PBEsol run on Au (R-3m), (0001) surface, 21.4 Å film finished: E_surf = 0.98 J/m2 [expt.: Au (Fm-3m): mean surface energy 1.39 J/m² (polycrystal)]
N12 run on AlPdCaSi2 (#119), (100) facet, film 8.1 angstroms in thickness finished: E_surf = 1.36 J/m2
SevenNet-l3i5 (machine-learned potential) run on L21 AlCo2Mn, (110) facet, film 8.0 angstroms in thickness finished: E_surf = 2.00 J/m2
PBEsol run on SrLiP (#194), (11-20) facet, film 10.9 angstroms in thickness finished: E_surf = 0.97 J/m2
PBEsol run on AlCu3La2 (#194), (10-10) facet, film 14.4 angstroms in thickness finished: E_surf = 1.08 J/m2
HISS run on Mg2MnNi3 (P63/mmc), (10-10) surface, 8.4 Å film (remark: doubtful: it includes the strain energy of another functional's geometry) finished: E_surf = 1.13 J/m2
LDA run on SrRuRhP2 (I-4m2), (100) surface, 7.9 Å film (remark: doubtful: it includes the strain energy of another functional's geometry) finished: E_surf = 1.77 J/m2
SevenNet-0 (machine-learned potential) run on Ni6In2N (Fm-3m), (111) surface, 17.3 Å film finished: E_surf = 0.81 J/m2
PET-OMat-S (machine-learned potential) run on mercury selenide (#59), (100) facet, film 4.3 angstroms in thickness finished: E_surf = 0.10 J/m2
HSE06 run on Li4NaNBr2 (#166), (11-20) facet, film 5.7 angstroms in thickness finished: E_surf = 0.25 J/m2
PBEsol run on Al2Rh6B (#225), (111) facet, film 4.5 angstroms in thickness finished: E_surf = 2.32 J/m2
r²SCAN+rVV10 run on CdPb3SSe3 (#8), (010) facet, film 8.4 angstroms in thickness (remark: doubtful: it includes the strain energy of another functional's geometry) finished: E_surf = 0.44 J/m2